DFT results

As vacancy near the interface of pseudomorphic In0.5Al0.5As on In0.5Ga0.5As(001), z = 3.7 Å into In0.5Ga0.5As, with z = 0 at interface 1, site surrounded by 2 Ga and 2 In nearest neighbours by HSE06 hybrid DFT (remark: one site in one model; this method missed its lab check) → Fermi-contact term A_iso for Ga-69, atom of highest spin density, q = 0 1989.7 MHz
(100) surface of Si0.5Ge0.5 with each dimer capped by OH at silicon and H at germanium, the groups alternating sides along the row, C atom (in CO; bonded to O, and to Si and Ge of the surface) of reacted CO (inserted into a surface Ge-Si bond), adsorbed at an areal density of 0.82/nm² by PBEsol ΔSCF on r²SCAN+rVV10 geometries (remark: one random arrangement of the alloy; other products may be lower; less sure, as electrons probably drifted into a level that the hole pulls down) → C 1s binding energy (referenced to the vacuum level of the adsorbate-free surface, calibrated to one measured line) 289.86 eV
α-aluminium oxide, nitrogen–zirconium defect pair (N_O–Zr_Al), charge 0, atom: N with 3 Al at 1.84 to 1.94 Å and 1 Zr at 1.91 Å, part of the defect by r²SCAN ΔSCF (remark: such values missed their lab check) → N 1s BE shift referenced to the nitrogen-on-oxygen defect with charge -1 0.96 eV, initial-state term of ΔEB(N 1s) (reference: N on the O site, defect charge -1) 1.29 eV, final-state component of the N 1s CLS (vs. N_O with q = -1) -0.33 eV
bare Ir(111) surface, F atom (bonded to Ta; 3.1 Å above the adsorbate-free surface's top heavy atom; one of 2 alike) of intact adsorbed TaF5, adsorbed at an areal density of 0.98/nm² by r²SCAN ΔSCF on r²SCAN+rVV10 geometries (remark: not checked against measurements) → ΔEB(F 1s) + Φ(adsorbate-free surface), relative to the average over 5 F bonded to Ta in gaseous TaF5 -3.11 eV, initial-state part of the F 1s shift (relative to F bonded to Ta in gaseous TaF5, a mean over 5 such atoms, after adding the adsorbate-free surface's work function) -0.58 eV, final-state (screening) part of the F 1s shift (relative to F bonded to Ta in gaseous TaF5, a mean over 5 such atoms, after adding the adsorbate-free surface's work function) -2.53 eV
monoclinic ZrO2 (space group P21/c), Ge on Zr's site next to Hf on Zr's site, charge +1, spin 1/2, about C1 symmetry, nucleus: O with 3 Zr at 2.15 to 2.27 Å and 1 Hf at 2.26 Å, 2.52 Å from the atom with the most spin by PBEsol on HSE06 geometries → ¹⁷O hyperfine coupling (Axx + Ayy + Azz)/3 -4.51 MHz, electron–nuclear dipolar coupling constant T for ¹⁷O (A∥ = A_iso + 2T) -4.89 MHz, ¹⁷O NQCC -0.62 MHz, site spin magnetisation (Voronoi-cell integration) 0.029 electrons
HfO2/SiO2 on a (001)-oriented silicon substrate, O atom (bonded to 1 Si at 1.61 Å and 2 Hf at 2.15 to 2.32 Å; 3.3 Å from the defect's centre; 0.4 Å into the amorphous HfO2 from the SiO2/HfO2 interface nearest the channel's lower face) at Si on Hf's site (charge 0; 1.9 Å into the amorphous HfO2 from the SiO2/HfO2 interface nearest the channel's lower face) in a stack by PBEsol ΔSCF on HSE06 geometries (remark: atoms' shifts narrowly missed their lab check; one small model of the interface; includes a wider rearrangement of the stack; includes this model's interface dipole) → shift in the oxygen 1s binding energy from its average in the interior of the amorphous SiO2 on the channel's upper face in the structure without the defect -0.96 eV, initial-state (ground-state) contribution to the O 1s CLS vs. the mean line in defect-free amorphous SiO2 on the upper face of the channel -0.34 eV, ΔEFS(O 1s) relative to the mean line in defect-free amorphous SiO2 on the channel's upper face -0.62 eV
gaseous Ga(NH2)3 by ωB97X-D3(BJ) → dipole moment μ 0.43 D
V_O with 2 added H near the a-La2O3/a-SiO2 interface, 1.8 Å into the a-La2O3 from interface 1 by HSE06 hybrid DFT (remark: one site in one model; the passivant doesn't stay bonded at the defect; its depth differs with its charge; this method missed its lab check) → Fermi-contact term A_iso for La-139, atom of highest spin density, q = +3 412.8 MHz
CaO (calcia) (space group #225), [100] tensile deformation with full transverse and shear relaxation by r2SCAN meta-GGA → lowest vibrational frequency of a small supercell strained 5% in tension (rigid translations removed, imaginary shown as negative) 4.47 THz, lowest vibrational frequency of a small supercell strained 7.5% in tension (rigid translations removed, imaginary shown as negative) 2.21 THz
amorphous In-Zn oxide (In:Zn = 1:2), In atom (bonded to 6 O and 1 H; to 6 O without the defect; 1.96 Å from the defect) at interstitial H (charge -1; as H on metal; nearest metals Zn at 1.7 Å, Zn at 2.0 Å, In at 2.0 Å, In at 2.8 Å and Zn at 3.3 Å) by HSE06 on r²SCAN geometries (remark: such values missed their lab check, which had only other elements; a learned potential made the glass; it may ionize in a larger cell; usually not the lowest form at this charge) → ¹¹⁵In quadrupole coupling C_Q (eQV_zz/h) -101 MHz
ZrB2 (space group P6/mmm), AlB2-type structure, in tension along [2-1-10], other stresses relaxed by r2SCAN meta-GGA → true stress σ at a tensile strain of 1% 5.28 GPa, true stress σ at a tensile strain of 2.5% 12.6 GPa, true stress σ at a tensile strain of 5% 23.5 GPa, true stress σ at a tensile strain of 7.5% 32.7 GPa, true stress σ at a tensile strain of 10% 40.3 GPa
HfSi2 (hafnium disilicide) (space group #63), C49, cell axes c < a < b, shear loading in the (010)[100] system with the other stress components held at zero by r2SCAN meta-GGA → relative change in shear-plane spacing at 1.4% shear strain 0.0 %, relative change in shear-plane spacing at 3.5% shear strain 0.2 %, relative change in shear-plane spacing at 7% shear strain 0.7 %, relative change in shear-plane spacing at 10.5% shear strain 1.5 %, relative change in shear-plane spacing at 14% shear strain 2.8 %, relative change in shear-plane spacing at 17.5% shear strain 4.7 %
oxygen interstitial defect in a-In-Ga-O, In/Ga = 2/1, site where the defect resides as a peroxide in charge state 0, first O coordinated by In (2.18, 2.23, 2.26 Å), second O by In (2.17, 2.43, 2.56 Å) by r2SCAN meta-GGA (remark: a learned potential made the glass; not checked against measurements, and a related check on crystals missed; a single hole may be bound too weakly; one site in one model; a lower form of another sort isn't counted) → defect correlation energy U_eff -0.95 eV
Ru(10-10) at a terrace loading of 1.1 O/nm², etch step *Ru + *O → RuO(g) (the Ru is an adatom, and takes O from the terrace), in-plane supercell area: 0.92 nm2 by r²SCAN+rVV10 (remark: a structure isn't fully relaxed; its electronic state is in doubt; r2SCAN+rVV10's magnetism here may be an artefact) → Ru-O separation at the saddle point (bond formed in the reaction) 2.44 angstrom, length of the shortest of 3 scissile Ru-O bonds in the transition-state geometry 2.02 angstrom, Ru–O separation at the saddle point (longest of 3 bonds broken in the reaction) 2.10 angstrom, lower bound on the imaginary frequency of the transition state 79 cm-1
bare tetragonal SrTiO3(001), SrO-ended, ordered monolayer of the carboxylic acid C13H26O2 (R-COOH → RCOO* + H*, R = dodecyl, H* on a surface anion), surface density 4.95 molecules per nm², 3 in each cell by rev-vdW-DF2 (remark: includes a rearrangement of the surface) → n(gauche) for the tail bonds 0 per cell, mean number of surface anchoring bonds 3.33 per molecule, average adsorbate–substrate bond length d(O–Sr) 2.63 angstrom
Al-doped rutile TiO2 with 2 Al replacing Ti and 1 O vacancy per 8 formula units, most stable configuration found, (101)-oriented film at 50% of the strain needed to lattice-match IrO2, P1 symmetry, axes of the ideal rutile cell by DFT (PBEsol) (remark: not checked against measurements; the film keeps a shear from its dopants' order; undoped rutile TiO2 comes out much too soft; includes local shifts around the defects) → P_ion (formal charges) 13.5 μC/cm2
bare θ-TaN(0001), ending in Ta, ordered monolayer of the carboxylic acid C13H26O2 (R-COOH → RCOO* + ½ H2, R = dodecyl), surface density 5.38 molecules per nm², 2 in each cell by optB88-vdW on rev-vdW-DF2 geometries (remark: not checked against measurements; the uncoated surface has a lower, rebuilt form; a carboxylate has bent over, and binds through its carbon too) → average reaction energy per adsorbate (uncoated surface and gas as reference, negative = favourable) -4.21 eV
substitutional N on an O site with added H near the amorphous SiO2/amorphous InGaZnO4 interface, 6.3 Å into the a-InGaZnO4 from interface 2 by r2SCAN meta-GGA (remark: one site in one model; a metastable level in HSE06; the glass itself may hold the carrier; includes a wider rearrangement of the stack; the same calculation in HSE06 missed its lab check) → Et − Ev (+1/0), a-InGaZnO4 0.69 eV
InGaZnO4 (amorphous, low density, 4.75 g/cm³), O atom (bonded to 3 In; 3.33 Å from the defect) at an O vacancy holding one H (charge -1; as H on metal; the missing O was bonded to 2 In, 1 Ga and 1 Zn; nearest metals In at 1.7 Å, Ga at 2.0 Å, In at 2.4 Å, Zn at 2.7 Å and Zn at 3.4 Å) by r2SCAN meta-GGA (remark: not checked against measurements; a learned potential made the glass; it may ionize in a larger cell; metals trap two of the electrons, and in HSE06 such forms are almost never as stable as charge +1; without the cell's charged background, about 0.2 eV higher per unit of positive charge; with the core hole its sign may differ) → ΔEB(O 1s, initial state) with respect to the pristine-film O average -0.41 eV, initial-state ΔBE(O 1s) vs. the same atom without the defect 0.00 eV
the gas-phase silylation Ir(hfac)(CO)2 + SiH4 → Ir(SiH3)(CO)2 + Hhfac, Hhfac: hexafluoroacetylacetone (enol), hfac: hexafluoroacetylacetonate by PBE0-D3(BJ)//ωB97X-D3(BJ) (remark: not checked against measurements) → enthalpy of reaction at 298 K 123.6 kJ/mol
the reaction CH3OH* → CH3O* + H* on Hf/N-terminated HfN(100) by rev-vdW-DF2 (remark: this method missed its lab check) → intrinsic activation energy of the surface step, from the adsorbed reactant 0.35 eV, ETS relative to the gas-phase reactant -0.55 eV
NaCl-type AlN with 8.33% Be and 8.33% Sn substitution on the cation sublattice, stress-free, Al40Be4Sn4N48 SQS supercell, one configuration by r²SCAN+rVV10 → volume/cation 17.05 Å3
beta-trisilicon tetranitride, hafnium–magnesium defect pair (Hf_Si–Mg_Si), total spin moment of 1 μB in the +1 charge state and 0 μB in the 0 charge state, with a metastable structure in the 0 charge state by DD-r²SCAN → ε(1+/0) − Ev 0.78 eV, Ec − ε(1+/0) 6.17 eV
amorphous In-Ga oxide (In:Ga = 1:2), O atom (bonded to 3 Ga at 1.85 to 1.90 Å), defect-free, quenched sample 3 by LAK on r²SCAN geometries (remark: such values missed their lab check; a learned potential made the glass) → C_Q (e²qQ/h) of ¹⁷O 5.45 MHz